{"formula": "stannite Cu2ZnSiTe4", "sg": "I-42m", "case": "Nb dopant on a Zn site (Nb_Zn), 1-in-4 replacement", "xc": "HSE06", "energy of substitution [eV]": 2.12}
{"formula": "Rh3 V1(111)", "sg": "Pm-3m", "case": "6.5-Å-thick slab", "xc": "LDA", "density of states within about 0.2 eV of the Fermi energy [states/eV per atom]": 1.148}
{"formula": "Au1 Sb1 Sn1", "sg": "P3m1", "xc": "r2SCAN+D3(BJ)", "density of states within about 0.4 eV of the Fermi energy [states/eV per atom]": 0.449}
{"formula": "Al3 Cu1 Ni1", "sg": "P3m1", "case": "neutral Ni vacancy (V_Ni), periodic cell with 30 atoms", "xc": "PBEsol", "density of states within about 0.4 eV of the Fermi energy [states/eV per atom]": 0.220}
{"formula": "Cd5 Hg1 S2 Te4", "sg": "P3m1", "case": "Bi dopant on a Te site (Bi_Te) (site 4 of 4), 1-in-12 replacement", "xc": "SevenNet-l3i5 (machine-learned potential)", "energy of substitution [eV]": 1.23}
{"formula": "Ag1 Bi1 Sn2(001)", "sg": "Cmcm", "case": "8.5-Å-thick slab", "xc": "LDA", "density of states within about 0.2 eV of the Fermi energy [states/eV per atom]": 0.557}
{"formula": "Cr1 O4 Pd1", "sg": "I4_1md", "xc": "PBEsol", "density of states within about 0.4 eV of the Fermi energy [states/eV per atom]": 0.445, "spin polarisation near the Fermi level [%]": 42.93, "maximum spin magnetic moment on a single atom [Bohr magnetons]": 1.593}
{"formula": "Au4 Ni1 Y5", "sg": "P4/mmm", "xc": "r2SCAN+rVV10", "E_form [eV/atom]": -0.79}
{"formula": "Al3 Cu2", "sg": "P-3m1", "case": "Sn dopant on a Cu site (Sn_Cu), 1-in-12 replacement", "xc": "vdW-DF-C09", "density of states within about 0.4 eV of the Fermi energy [states/eV per atom]": 0.292}
{"formula": "Fe2 Ni2 Pd1 Pt1(101)", "sg": "P4/mmm", "case": "10.2-Å-thick slab", "xc": "HSE12s", "remark": "doubtful: it includes the strain energy of another functional's geometry", "surface energy per unit area [J m-2]": 1.63}
{"formula": "Sc1 Si1 Ti1", "sg": "P4/nmm", "xc": "r2SCAN", "a-axis lattice constant [Å]": 3.888, "c [Å]": 7.212, "density [g/cc]": 3.683, "average nearest-neighbor distance ⟨dNN⟩ [Å]": 2.731, "separation of the closest pair of atoms [Å]": 2.686}
{"formula": "Al2 In3 P3 Sb2(010)", "sg": "Cm", "case": "4.2-Å-thick slab", "xc": "PBEsol+D3(BJ)", "ionization potential (IP) [eV]": 5.23}